* an extra Re atom in amorphous Ru70Ta30, relaxed from the largest voids, mean over sites: r2SCAN meta-GGA (remark: this method missed its lab check; a learned potential made the glass; single hops understate the barrier to diffusion) lowest barrier for a single hop 1.63 eV
* an extra Ga atom in amorphous NbN, relaxed from the largest voids, mean over sites: PBEsol on r2SCAN geometries (remark: the same calculation in r2SCAN missed its lab check; a learned potential made the glass; other atoms move most in some hops; single hops understate the barrier to diffusion) lowest barrier for a single hop 2.08 eV
* Zr_i in amorphous Ti35Al15N50, starting positions at the largest voids, after relaxation, mean over sites: RPBE on r2SCAN geometries (remark: the same calculation in r2SCAN missed its lab check; a learned potential made the glass; the glass settled further at some sites; single hops understate the barrier to diffusion) lowest barrier for a single hop 1.90 eV
* an extra Ga atom in amorphous Cu50Zr50, relaxed from the largest voids, mean over sites: PBEsol on r2SCAN geometries (remark: the same calculation in r2SCAN missed its lab check; a learned potential made the glass; other atoms move most in some hops; single hops understate the barrier to diffusion) lowest barrier for a single hop 0.76 eV